Computed values

compound, system, theory, remark, result
Co-for-Si substitution at the Σ11 (113)[1-10] symmetric tilt grain boundary in cubic fluorite-type CoSi2, one antisite atom per 0.94 nm², r²SCAN, not checked against measurements, segregation energy from a substitutional site in bulk CoSi2 (negative if bound) (most stable site) -0.90 eV
Al substituting for Co at the coincidence interface of Si-terminated CoSi2(111) with N-terminated WC-type TaN(0001), "solute replacing Co, d = 0.4 Å from the interface plane, solute density 1/0.86 nm⁻², coincidence cell 7:12, twist 10.9°, ε(TaN) = -2.2%, -2.2%", r²SCAN, "not checked against measurements; an idealized interface, with no sites tried inside the TaN; a lower structure may exist; the clean interface may be only metastable; the solute relaxes over 1 Å off that site", segregation energy from a substitutional site in bulk CoSi2 (negative if bound) -1.99 eV